DFT results

[r2SCAN meta-GGA] In2GaPSb2 (P-4m2): lowest optical phonon at the zone centre (negative if imaginary) = 35.54 cm⁻¹